Calculated properties

Formula	Space group	System	expt.	Functional	Remark	Result
hexagonal MoN (molybdenum mononitride)	P63/mmc	neutral Mo monovacancy (site 1 of 2), 32-atom host supercell	-	DFT (PBEsol)	-	mean outward relaxation of the nearest neighbours around the defect 0.029 angstrom; largest displacement of a host atom 0.166 angstrom
tetragonal hafnium oxide	-	(100) surface, 8.8 Å slab	-	HSE06@PBE	-	ionization potential 6.23 eV
tetragonal Hg2SnCdTe4	P4/mmm	-	-	DFT (PBE)	-	mean density of states in a window of roughly ±0.4 eV centred on EF 0.375 states/eV per atom
orthorhombic VTiGe4	F222	(110) surface, 4.3 Å slab	-	DFT (PBE)	-	average nearest-neighbor distance 2.591 angstrom; film thickness (nucleus to nucleus) 3.046 angstrom; minimum interatomic distance 2.541 angstrom
calcite CaCO3	R-3c	-	-	PBE0@PBE	-	calculated largest gap near EF 8.090 eV; calculated energy of the lowest unoccupied state relative to the highest occupied state 8.090 eV
monoclinic Ni3Pt3Ge2Si	Pm	-	-	DFT (PBEsol)	-	avg. distance from Pt to its 11 NNs 2.713 angstrom
rhombohedral B2CSe	R3m	2D sheet, 2-layer slab	-	rev-vdW-DF2	-	average nearest-neighbor distance 1.745 angstrom; distance between the outermost atomic planes 8.752 angstrom; average layer spacing d_avg 5.932 angstrom
Ti3C2Si	P63/mmc	-	-	DFT (PBEsol)	-	mean density of states in a window of roughly ±0.4 eV centred on EF 0.297 states/eV per atom
monoclinic VBiP2Br2	Pm	-	-	PBE+D3(BJ)	-	net magnetization 0.04 μB/atom
tetragonal Ni3Co2Fe	P4mm	(110) surface, 5.2 Å slab	-	DFT (PBEsol)	-	work function 4.91 eV
rhombohedral Al2AgNi	R-3m	(11-20) surface, 7.0 Å slab	-	r²SCAN+rVV10	-	mean density of states in a window of roughly ±0.2 eV centred on EF 0.580 states/eV per atom
InGaSeTe	P3m1	-	-	PBE+D3(BJ)	-	bulk modulus K 26 GPa
tetragonal PbHfBa2O6	P4/mmm	-	-	DFT (PBE)	doubtful: it includes the strain energy of another functional's geometry	formation energy from the elements -2.51 eV/atom
HfSnO4	I41/a	-	-	DFT (PBEsol)	-	highest zone-center phonon frequency of the computed cell 711.3 cm-1
orthorhombic TiWSi2	Imm2	(100) surface, 4.6 Å slab	-	DFT (PBEsol)	-	work function 4.12 eV
cubic barium stannate	Pm-3m	-	bulk modulus = 146 GPa (cubic, ceramic)	rigid-ion Morse (force field)	-	bulk modulus K 154 GPa
monoclinic SnZrGeSiO8	Pm	-	-	WC	doubtful: it includes the strain energy of another functional's geometry	ΔH_mix relative to Sn2GeSiO8 (Pm) and Zr2GeSiO8 (Pm) 2.498 meV per atom
monoclinic NiCo2Fe2	C2/m	-	-	MEAM (force field)	-	lowest zone-centre optic mode frequency (negative when imaginary) 117.8 cm-1
Bi2O2Se	I4/mmm	(101) surface, 11.1 Å film	-	DFT (PBEsol)	-	conduction band minimum below the vacuum level 3.31 eV
PbSnTe2	P4/mmm	(110) surface, 9.6 Å film	-	r2SCAN meta-GGA	-	conduction band minimum below the vacuum level 3.75 eV
monoclinic Ga3In3Se4Te2	Cm	-	-	PET-MAD-S 1.6+D3(BJ) (machine-learned potential)	-	G_VRH 16.28 GPa; Young's modulus (Voigt–Reuss–Hill average) 40.92 GPa; ν (Hill average) 0.257
tetragonal TiBrCl	P4/nmm	-	-	PET-OMat-S+D3(BJ) (machine-learned potential)	without LO-TO splitting	highest-frequency Γ mode without LO–TO splitting 231 cm-1
trigonal ScGe2SbTe5	P3m1	Te-site Bi (next to 3 Sb), dopant: Bi, 5%	-	r²SCAN+rVV10	-	calculated largest gap near EF 0.333 eV; calculated energy of the lowest unoccupied state relative to the highest occupied state 0.000 eV
trigonal VNbTaN3	P3m1	neutral Nb-on-vanadium antisite, 24-atom host supercell	-	DFT (PBEsol)	-	mean outward relaxation of the nearest neighbours around the defect 0.041 angstrom; largest displacement of a host atom 0.044 angstrom